{"formula": "a Ge dangling bond (backed by two Ge and one O) with added H near the interface of SiO2 on Ge(001)", "case": "0.6 Å into the Ge from interface 1", "xc": "HSE06", "remark": "one site in one model; a lower structure may be missing; not checked against measurements", "energy gained on binding H from an interstitial site 7.0 Å deep in the Ge (positive if bound), with EF at the Ge valence-band maximum [eV]": 1.97, "binding energy with respect to the hydrogen interstitial 7.0 Å deep in the germanium (positive when bound) for a Fermi level in the middle of the germanium band gap [eV]": 2.14, "binding energy with respect to the hydrogen interstitial 7.0 Å deep in the germanium (positive when bound) for a Fermi level at the germanium conduction band edge [eV]": 1.51}